Simulation summary

According to HSE06 (partly with r2SCAN force constants) + T-matrix and Boltzmann transport, a zinc dopant on an aluminum site in cubic AlSb (charge state -1, free-carrier scattering neglected) (remark: the same calculation in r2SCAN missed its lab check on dopants that give free carriers; the defect's scattering is probably a little low) has a 300 K lattice thermal conductivity at a defect density of 1E17 cm-3 of 68.5 W/m·K, a κ_ph (T = 300 K, n_def = 1 × 10¹⁸ cm⁻³) of 67.9 W/m·K, a phonon contribution to the thermal conductivity at 300 K with 1 × 10¹⁹ defects per cm³ of 62.7 W/m·K, a lattice thermal conductivity κ_L (300 K, 1e20 defects/cm³) of 41.7 W/m·K and a phononic thermal conductivity at 300 K with 1 × 10²¹ defects per cubic centimetre of 18.4 W/m·K.

According to PBEsol (partly with r2SCAN force constants) + T-matrix and Boltzmann transport, a tungsten dopant on an aluminum site in sapphire (Al2O3) (defect conc. 1E20/cm³, zero charge, 3 unpaired e⁻) (remark: the same calculation in r2SCAN missed its lab check; leaves out scattering by the defect's spin or reorientation; may not be converged in the phonon mesh) has a 300 K lattice thermal conductivity k_⊥c of 24.0 W/m·K and a lattice contribution to the thermal conductivity in the c direction at 300 K of 24.1 W/m·K.

At the HSE06 (partly with r2SCAN force constants) + T-matrix and Boltzmann transport level, As on In's site in zinc-blende InP in F-43m (neutral) (remark: the same calculation in r2SCAN missed its lab check; from a small supercell, whose images affect the defect strongly) shows a 300 K lattice thermal conductivity at a defect density of 1E17 cm-3 of 69.5 W/m·K, a κ_ph (T = 300 K, n_def = 1 × 10¹⁸ cm⁻³) of 58.3 W/m·K, a phonon contribution to the thermal conductivity at 300 K with 1 × 10¹⁹ defects per cm³ of 37.5 W/m·K, a lattice thermal conductivity κ_L (300 K, 1e20 defects/cm³) of 17.4 W/m·K and a phononic thermal conductivity at 300 K with 1 × 10²¹ defects per cubic centimetre of 5.75 W/m·K.

According to PBEsol (partly with r2SCAN force constants) + T-matrix and Boltzmann transport, an interstitial hydrogen atom in zinc-blende GeSi (ordered model, q = +1, without phonon-carrier scattering) (remark: the same calculation in r2SCAN missed its lab check on dopants that give free carriers; the real, disordered material conducts heat much less well; rough, as an atom is too loosely held to be harmonic) has a 300 K lattice thermal conductivity at a defect density of 1E17 cm-3 of 108 W/m·K, a κ_ph (T = 300 K, n_def = 1 × 10¹⁸ cm⁻³) of 106 W/m·K, a phonon contribution to the thermal conductivity at 300 K with 1 × 10¹⁹ defects per cm³ of 95.0 W/m·K, a lattice thermal conductivity κ_L (300 K, 1e20 defects/cm³) of 66.6 W/m·K and a phononic thermal conductivity at 300 K with 1 × 10²¹ defects per cubic centimetre of 33.8 W/m·K.

According to HSE06 (partly with r2SCAN force constants) + T-matrix and Boltzmann transport, an iodine dopant on a carbon site in 3C-SiC in F-43m, cubic ([defect] = 1×10²⁰ cm⁻³, q = +3, ignoring scattering from mobile carriers) (remark: the same calculation in r2SCAN missed its lab check on dopants that give free carriers; may not be converged in the phonon mesh; from a small supercell, whose images affect the defect strongly) has a phonon thermal conductivity at 300 K with the defect's mass mismatch but unchanged force constants of 194 W/m·K.

According to HSE06 (partly with r2SCAN force constants) + T-matrix and Boltzmann transport, O on N's site in beta-Si3N4 in P63/m (2c (on the threefold axis) N site, charge +1, no free-carrier scattering, 1e20 defects/cm³, averaged over directions) (remark: the same calculation in r2SCAN missed its lab check on dopants that give free carriers; the defect's scattering is probably a little low; this method makes the pure crystal's conductivity far too high) has a lattice thermal conductivity κ_L at 300 K for a boundary mean free path of 20 nm of 23.8 W/m·K, a lattice thermal conductivity κ_L at 300 K for a boundary mean free path of 100 nm of 60.7 W/m·K and a lattice thermal conductivity κ_L at 300 K for a boundary mean free path of 1000 nm of 129 W/m·K.

At the r2SCAN + Boltzmann transport (3- and 4-phonon scattering) level, bromellite (BeO) (spherical average) (remark: not checked against measurements) shows a phonon thermal conductivity of the isotopically pure crystal at 300 K of 362 W/m·K.

At the r2SCAN + T-matrix and Boltzmann transport level, Er on Al's site in wurtzite AlN in P63mc (neutral, 1e20 defects/cm³, averaged over directions) (remark: this method missed its lab check) shows a phonon thermal conductivity at 300 K with the defect's mass mismatch but unchanged force constants of 125 W/m·K and a lattice thermal conductivity at 300 K with defect scattering from force-constant changes only of 191 W/m·K.

According to PBEsol (partly with r2SCAN force constants) + T-matrix and Boltzmann transport, a ruthenium dopant on a boron site in c-BP ([defect] = 1×10²⁰ cm⁻³, q = +1, ignoring scattering from mobile carriers) (remark: the same calculation in r2SCAN missed its lab check on dopants that give free carriers; from a small supercell, whose images affect the defect strongly) has a lattice thermal conductivity κ_L at 300 K for a boundary mean free path of 20 nm of 26.5 W/m·K, a lattice thermal conductivity κ_L at 300 K for a boundary mean free path of 100 nm of 58.4 W/m·K and a lattice thermal conductivity κ_L at 300 K for a boundary mean free path of 1000 nm of 94.3 W/m·K.

At the PBEsol (partly with r2SCAN force constants) + T-matrix and Boltzmann transport level, a boron dopant on an arsenic site in zinc-blende GaAs in F-43m, cubic ([defect] = 1×10²⁰ cm⁻³, q = -2, ignoring scattering from mobile carriers) (remark: the same calculation in r2SCAN missed its lab check on dopants that give free carriers; the defect's scattering is probably a little low) shows a lattice thermal conductivity κ_L at 300 K for a boundary mean free path of 20 nm of 5.03 W/m·K, a lattice thermal conductivity κ_L at 300 K for a boundary mean free path of 100 nm of 10.3 W/m·K and a lattice thermal conductivity κ_L at 300 K for a boundary mean free path of 1000 nm of 19.2 W/m·K.

At the HSE06 (partly with r2SCAN force constants) + T-matrix and Boltzmann transport level, an arsenic dopant on an aluminum site in zinc-blende AlP (charge state +2, free-carrier scattering neglected) (remark: the same calculation in r2SCAN missed its lab check on dopants that give free carriers; the defect's scattering is probably a little low) shows a 300 K lattice thermal conductivity at a defect density of 1E17 cm-3 of 105 W/m·K, a κ_ph (T = 300 K, n_def = 1 × 10¹⁸ cm⁻³) of 104 W/m·K, a phonon contribution to the thermal conductivity at 300 K with 1 × 10¹⁹ defects per cm³ of 95.9 W/m·K, a lattice thermal conductivity κ_L (300 K, 1e20 defects/cm³) of 60.3 W/m·K and a phononic thermal conductivity at 300 K with 1 × 10²¹ defects per cubic centimetre of 22.6 W/m·K.

At the r2SCAN + T-matrix and Boltzmann transport level, an arsenic dopant on an oxygen site in alpha-Ga2O3 in R-3c, rhombohedral (charge state -1, free-carrier scattering neglected, defect concentration 1 × 10²⁰ cm⁻³, directionally averaged) (remark: this method missed its lab check on dopants that give free carriers; the defect's scattering is probably a little low) shows a lattice thermal conductivity at 300 K with defect scattering from force-constant changes only of 11.5 W/m·K.

At the r2SCAN + T-matrix and Boltzmann transport level, a zinc dopant on a boron site in c-BN ([defect] = 1×10²⁰ cm⁻³, q = -1, ignoring scattering from mobile carriers) (remark: this method missed its lab check on dopants that give free carriers; the defect's scattering is probably a little low) shows a lattice thermal conductivity κ_L at 300 K for a boundary mean free path of 20 nm of 56.0 W/m·K, a lattice thermal conductivity κ_L at 300 K for a boundary mean free path of 100 nm of 135 W/m·K and a lattice thermal conductivity κ_L at 300 K for a boundary mean free path of 1000 nm of 228 W/m·K.

According to PBEsol (partly with r2SCAN force constants) + T-matrix and Boltzmann transport, an arsenic dopant on a tin site in tetragonal rutile SnO2 (q = +1, without phonon-carrier scattering, orientational average) (remark: the same calculation in r2SCAN missed its lab check on dopants that give free carriers; the defect's scattering is probably a little low) has a 300 K lattice thermal conductivity at a defect density of 1E17 cm-3 of 38.4 W/m·K, a κ_ph (T = 300 K, n_def = 1 × 10¹⁸ cm⁻³) of 38.3 W/m·K, a phonon contribution to the thermal conductivity at 300 K with 1 × 10¹⁹ defects per cm³ of 37.7 W/m·K, a lattice thermal conductivity κ_L (300 K, 1e20 defects/cm³) of 33.0 W/m·K and a phononic thermal conductivity at 300 K with 1 × 10²¹ defects per cubic centimetre of 19.7 W/m·K.

According to HSE06 (partly with r2SCAN force constants) + T-matrix and Boltzmann transport, F on O's site in rutile GeO2 in P42/mnm (charge +1, no free-carrier scattering, 1e20 defects/cm³, averaged over directions) (remark: the same calculation in r2SCAN missed its lab check on dopants that give free carriers) has a phonon thermal conductivity at 300 K with the defect's mass mismatch but unchanged force constants of 52.3 W/m·K.

At the r2SCAN + T-matrix and Boltzmann transport level, a vanadium dopant on a gallium site in ZnInGaO4 in R3m, rhombohedral (modeled as ordered, 1 x 10^20 defects per cm^3 of charge +2, ignoring phonon scattering by free carriers, mean over all directions) (remark: this method missed its lab check on dopants that give free carriers; the defect's scattering is probably a little low; the real, disordered material conducts heat much less well) shows a lattice thermal conductivity κ_L at 300 K for a boundary mean free path of 20 nm of 5.22 W/m·K, a lattice thermal conductivity κ_L at 300 K for a boundary mean free path of 100 nm of 9.29 W/m·K and a lattice thermal conductivity κ_L at 300 K for a boundary mean free path of 1000 nm of 15.9 W/m·K.

At the PBEsol (partly with r2SCAN force constants) + T-matrix and Boltzmann transport level, antimony at a substitutional site in C in Fd-3m, cubic (electrically neutral, paramagnetic with 1 unpaired e⁻) (remark: the same calculation in r2SCAN missed its lab check; leaves out scattering by the defect's spin or reorientation; rough, as its electronic state depends on the k-points; the force constants are rough; sensitive to a small gap between the defect's levels) shows a 300 K lattice thermal conductivity at a defect density of 1E17 cm-3 of 2280 W/m·K, a κ_ph (T = 300 K, n_def = 1 × 10¹⁸ cm⁻³) of 2090 W/m·K, a phonon contribution to the thermal conductivity at 300 K with 1 × 10¹⁹ defects per cm³ of 1390 W/m·K and a lattice thermal conductivity κ_L (300 K, 1e20 defects/cm³) of 442 W/m·K.

At the r2SCAN + T-matrix and Boltzmann transport level, an interstitial oxygen atom in zinc-blende GaP (charge state -2, free-carrier scattering neglected) (remark: this method missed its lab check on dopants that give free carriers; the defect's scattering is probably a little low) shows a 300 K lattice thermal conductivity at a defect density of 1E17 cm-3 of 103 W/m·K, a κ_ph (T = 300 K, n_def = 1 × 10¹⁸ cm⁻³) of 99.9 W/m·K, a phonon contribution to the thermal conductivity at 300 K with 1 × 10¹⁹ defects per cm³ of 78.6 W/m·K, a lattice thermal conductivity κ_L (300 K, 1e20 defects/cm³) of 39.6 W/m·K and a phononic thermal conductivity at 300 K with 1 × 10²¹ defects per cubic centimetre of 17.0 W/m·K.

According to PBEsol (partly with r2SCAN force constants) + T-matrix and Boltzmann transport, an interstitial boron atom in hexagonal GaN (charge state +3, free-carrier scattering neglected, defect concentration 1 × 10²⁰ cm⁻³, directionally averaged) (remark: the same calculation in r2SCAN missed its lab check on dopants that give free carriers; the defect's scattering is probably a little low; from a small supercell, whose images affect the defect strongly; rough, as an atom is too loosely held to be harmonic; the force constants are rough) has a lattice thermal conductivity κ_L at 300 K for a boundary mean free path of 20 nm of 13.2 W/m·K, a lattice thermal conductivity κ_L at 300 K for a boundary mean free path of 100 nm of 23.7 W/m·K and a lattice thermal conductivity κ_L at 300 K for a boundary mean free path of 1000 nm of 32.2 W/m·K.

According to r2SCAN + T-matrix and Boltzmann transport, the nitrogen monovacancy (V_N) in wurtzite InN (charge state +3, free-carrier scattering neglected, defect concentration 1 × 10²⁰ cm⁻³, directionally averaged) (remark: this method missed its lab check on dopants that give free carriers; the defect's scattering is probably a little low; a lower structure may have been missed; this charge state may not be the stable one) has a lattice thermal conductivity κ_L at 300 K for a boundary mean free path of 20 nm of 8.35 W/m·K, a lattice thermal conductivity κ_L at 300 K for a boundary mean free path of 100 nm of 16.0 W/m·K and a lattice thermal conductivity κ_L at 300 K for a boundary mean free path of 1000 nm of 25.8 W/m·K.

According to HSE06 (partly with r2SCAN force constants) + T-matrix and Boltzmann transport, a strontium dopant on an indium site in bixbyite In2O3 (In site with S6 symmetry, charge state -1, free-carrier scattering neglected, defect concentration 1 × 10²⁰ cm⁻³) (remark: the same calculation in r2SCAN missed its lab check on dopants that give free carriers; the defect's scattering is probably a little low) has a lattice thermal conductivity at 300 K with defect scattering from force-constant changes only of 11.4 W/m·K.

At the r2SCAN + T-matrix and Boltzmann transport level, Sn on Zr's site in monoclinic ZrO2 in P21/c (neutral, 1e20 defects/cm³, averaged over directions) (remark: this method missed its lab check; the host's anharmonic force constants fit less well than usual) shows a phonon thermal conductivity at 300 K with the defect's mass mismatch but unchanged force constants of 10.7 W/m·K and a lattice thermal conductivity at 300 K with defect scattering from force-constant changes only of 10.0 W/m·K.

According to PBEsol (partly with r2SCAN force constants) + T-matrix and Boltzmann transport, an interstitial silicon atom in cubic AlAs ([defect] = 1×10²⁰ cm⁻³, q = +2, ignoring scattering from mobile carriers) (remark: the same calculation in r2SCAN missed its lab check on dopants that give free carriers; the defect's scattering is probably a little low) has a lattice thermal conductivity κ_L at 300 K for a boundary mean free path of 20 nm of 5.44 W/m·K, a lattice thermal conductivity κ_L at 300 K for a boundary mean free path of 100 nm of 10.1 W/m·K and a lattice thermal conductivity κ_L at 300 K for a boundary mean free path of 1000 nm of 17.4 W/m·K.

At the r2SCAN + T-matrix and Boltzmann transport level, tungsten at a substitutional site in diamond cubic Si (neutral charge state, spin magnetic moment 2 μ_B) (remark: this method missed its lab check; leaves out scattering by the defect's spin or reorientation) shows a 300 K lattice thermal conductivity at a defect density of 1E17 cm-3 of 163 W/m·K, a κ_ph (T = 300 K, n_def = 1 × 10¹⁸ cm⁻³) of 153 W/m·K, a phonon contribution to the thermal conductivity at 300 K with 1 × 10¹⁹ defects per cm³ of 118 W/m·K and a lattice thermal conductivity κ_L (300 K, 1e20 defects/cm³) of 55.2 W/m·K.